DFT results

* a-In-Ga-O (cation ratio In:Ga = 2:1), Ga atom (bonded to 4 O; 3.52 Å from the defect) at interstitial H (charge -1; as a hydroxyl; nearest metals Ga at 2.4 Å, In at 2.5 Å, In at 2.7 Å, In at 2.9 Å and In at 3.0 Å): r²SCAN (remark: such values missed their lab check; a learned potential made the glass; the structure isn't a minimum in HSE06; it may ionize in a larger cell; metals trap two of the electrons, and in HSE06 such forms are almost never as stable as charge +1) ⁷¹Ga C_Q 15.9 MHz, EFG asymmetry parameter η 0.84
* amorphous Ga2O3 (a-Ga2O3), Ga atom (with a share of the trapped electrons; neighbours O at 1.88, 1.95 and 1.97 Å; nearest metal Ga at 2.42 Å; 1.38 Å from the defect) at an O vacancy with one H 2.1 Å away (charge -1; as H on metal; the missing O was bonded to 3 Ga; the metals nearest to the vacant site are Ga at 1.4 Å, Ga at 1.6 Å, Ga at 2.2 Å, Ga at 3.2 Å and Ga at 3.6 Å): HSE06 on r2SCAN geometries (remark: such values missed their lab check; a learned potential made the glass; metals trap two of the electrons) ⁷¹Ga C_Q -19.1 MHz, EFG asymmetry parameter η 0.79
* a-Ga-Zn-O (cation ratio Ga:Zn = 5:1), Ga atom (bonded to 4 O; 3.51 Å from the defect) at an O vacancy holding one H (charge -1; as H on metal; the missing O was bonded to 2 Ga and 2 Zn; nearest metals Zn at 1.6 Å, Ga at 1.8 Å, Ga at 2.1 Å, Zn at 2.2 Å and Ga at 3.2 Å): HSE06 on r2SCAN geometries (remark: such values missed their lab check; a learned potential made the glass; metals trap two of the electrons) ⁷¹Ga C_Q 16.1 MHz
* a-In-Ga-O (cation ratio In:Ga = 1:1), Ga atom (neighbours O at 1.81, 1.88 and 1.97 Å; H at 1.56 Å; nearest metal Ga at 2.77 Å; 1.56 Å from the defect) at an O vacancy holding one H (charge -1; as H on metal; the missing O was bonded to 1 In and 2 Ga; nearest metals Ga at 2.0 Å, Ga at 2.2 Å, In at 2.3 Å, In at 2.8 Å and In at 3.5 Å): LAK on r2SCAN geometries (remark: such values missed their lab check; a learned potential made the glass; metals trap two of the electrons, and in HSE06 such forms are almost never as stable as charge +1; includes a lasting rearrangement of the glass) ⁷¹Ga C_Q 33.8 MHz, EFG asymmetry parameter η 0.60
* amorphous In-Ga-Zn-O (In:Ga:Zn = 2:3:1), Ga atom (neighbours O at 1.80, 1.87, 1.87 and 1.88 Å; nearest metal Ga at 3.15 Å; 2.41 Å from the defect) at interstitial H (charge +1; as a hydroxyl; nearest metals Zn at 2.3 Å, Zn at 2.4 Å, Ga at 2.4 Å, Ga at 2.5 Å and In at 3.0 Å): HSE06 on r2SCAN geometries (remark: such values missed their lab check; a learned potential made the glass; the sign means little, as η is near 1) ⁷¹Ga C_Q -20.8 MHz, EFG asymmetry parameter η 0.96
* amorphous Ga-Zn oxide (Ga:Zn = 1:5), Ga atom (bonded to 4 O; 3.79 Å from the defect) at an O vacancy holding two H (charge +2; as one H on metal and a hydroxyl; the missing O was bonded to 1 Ga and 3 Zn; nearest metals Ga at 1.7 Å, Zn at 2.1 Å, Zn at 2.1 Å, Zn at 2.3 Å and Zn at 3.4 Å): HSE06 on r2SCAN geometries (remark: such values missed their lab check; a learned potential made the glass) ⁷¹Ga C_Q 17.0 MHz
* a-Ga-Zn-O (cation ratio Ga:Zn = 1:2), Ga atom (bonded to 4 O; 3.43 Å from the defect) at an O vacancy (charge +2; the missing O was bonded to 1 Ga and 2 Zn; nearest metals Zn at 2.3 Å, Zn at 2.6 Å, Ga at 2.9 Å, Zn at 3.1 Å and Zn at 3.1 Å): LAK on r2SCAN geometries (remark: such values missed their lab check; a learned potential made the glass; the sign means little, as η is near 1) ⁷¹Ga C_Q -20.6 MHz
* amorphous In-Ga-Zn oxide (In:Ga:Zn = 1:3:6), Ga atom (bonded to 4 O; 2.92 Å from the defect) at an O vacancy holding one H (charge -1; as H on metal; the missing O was bonded to 1 Ga and 2 Zn; nearest metals Ga at 1.8 Å, Zn at 1.9 Å, Zn at 2.5 Å, Ga at 2.9 Å and Zn at 3.4 Å): HSE06 on r2SCAN geometries (remark: such values missed their lab check; a learned potential made the glass; it may ionize in a larger cell; metals trap two of the electrons, and in HSE06 such forms are almost never as stable as charge +1) ⁷¹Ga C_Q 10.9 MHz